Computed values

| crystal | space group | functional | remark | energy relative to the Immm structure [meV/atom] |
|---|---|---|---|---|
| MoTi3 | I4/mmm, #139 | LDA | doubtful: it includes the strain energy of another functional's geometry | 112.5 |
| MoTa2Ti | F-43m, #216 | HSE06 | doubtful: it includes the strain energy of another functional's geometry | 103.9 |